Calculations on an O atom (bonded to 2 Ga and 1 Zn; 3.05 Å from the defect) at an O vacancy (charge 0; the missing O was bonded to 1 In, 1 Ga and 1 Zn; nearest metals Zn at 1.7 Å, In at 1.7 Å, Ga at 2.8 Å, In at 3.1 Å and Ga at 3.3 Å) in low-density amorphous InGaZnO4 (5.24 g/cm³) with r2SCAN meta-GGA (remark: not checked against measurements; a learned potential made the glass; with the core hole its sign may differ) yield an O 1s BE shift (initial state only) vs. mean O BE of the defect-free film of 0.60 eV and an initial-state O 1s core-level binding energy shift relative to the same atom in the defect-free structure of 0.19 eV.